{"formula": "m-zirconia", "case": "nickel on the zirconium site (NiZr), net spin 2 μB at charge +2 and 1 μB at charge +1, in a metastable form at charge +2", "xc": "HISS", "remark": "the same atoms are lower as another defect; a lower electronic state was found; such values missed their lab check", "Eem for electron capture at q = +2 (vertical, if radiative) [eV]": 3.91}
{"formula": "silicon", "case": "carbon-indium pair (C_i–In_Si), net spin 1 μB at charge 0 and 0 μB at charge -1", "xc": "r2SCAN", "remark": "such energies were too low in their lab check", "Eem for electron capture at q = 0 (vertical, if radiative) [eV]": 0.25, "vertical photoionisation energy for electron release from charge state -1 [eV]": 0.41, "Eem for hole capture at q = -1 (vertical, if radiative) [eV]": 0.36, "vertical optical ionization energy, hole to the valence band, initial charge state 0 [eV]": 0.52}
{"formula": "β-gallium oxide", "sg": "#12", "case": "vacancy-zirconium pair (VGa–ZrGa), on the Ga site with 4 O neighbours at a mean 1.84 Å and the Ga site with 4 O neighbours at a mean 1.84 Å, net spin 2 μB at charge 0 and 1 μB at charge -1", "xc": "r2SCAN", "remark": "it has rearranged away from the named sites; one charge is never the lowest (negative U); such energies were too low in their lab check", "Eem for electron capture at q = 0 (vertical, if radiative) [eV]": 1.17}
{"formula": "gallium nitride", "case": "scandium-phosphorus pair (ScGa–PN), net spin 1 μB at charge +1 and 0 μB at charge 0", "xc": "HSE06", "remark": "the pair isn't bound at some charges; such energies were too low in their lab check", "Eem for electron capture at q = +1 (vertical, if radiative) [eV]": 2.38, "vertical optical ionization energy, hole to the valence band, initial charge state +1 [eV]": 0.84}